Computed values

We ran scalar-relativistic ωB97M-V on an isolated Zr⁰–Cs⁰ atom pair (for the lowest-energy unrestricted determinant found) (remark: unlike r2SCAN's) and found that its net number of unpaired electrons at 0.45 Å is 3, its net number of unpaired electrons at 1.4 Å is 3, its net number of unpaired electrons at 1.5 Å is 3, its net number of unpaired electrons at 1.6 Å is 3, its net number of unpaired electrons at 2.6 Å is 3 and its net number of unpaired electrons at 2.8 Å is 3. We ran scalar-relativistic LDA on an isolated pair of neutral F and Si atoms (lowest electronic state found, spin-unrestricted) (remark: unlike r2SCAN's) and found that its net number of unpaired electrons at 0.125 Å is 1. When an isolated pair of neutral Li and Ga atoms (lowest electronic state found, spin-unrestricted) is calculated with scalar-relativistic r2SCAN, the net number of unpaired electrons at 0.7 Å is 2, the net number of unpaired electrons at 0.8 Å is 2, the net number of unpaired electrons at 0.9 Å is 2, the net number of unpaired electrons at 1 Å is 2, the net number of unpaired electrons at 1.1 Å is 2 and the net number of unpaired electrons at 1.2 Å is 2. When an isolated Ge⁰–Tl⁰ atom pair (for the lowest-energy unrestricted determinant found) is calculated with scalar-relativistic PBE0 (remark: unlike r2SCAN's), the net number of unpaired electrons at 0.35 Å is 3.